Calculated properties

Task: estimate the MGGAC result for the point defect As_Bi (site 2 of 2) in Bi2 Hf1 O6 Sr1 [R3] (1 in 6).
Answer: calculated largest Eg near the Fermi energy 2.986 eV and calculated gap between the highest occupied and lowest unoccupied levels 2.986 eV

Task: estimate the HSE06 result for the point defect Ag_Pb (site 2 of 3) in O5 Pb3 Ti1 [P21] (16.7% Ag).
Answer: calculated largest Eg near the Fermi energy 1.445 eV, calculated gap between the highest occupied and lowest unoccupied levels 1.445 eV, cell spin magnetic moment 1 μB and maximum spin magnetic moment on a single atom 0.493 μB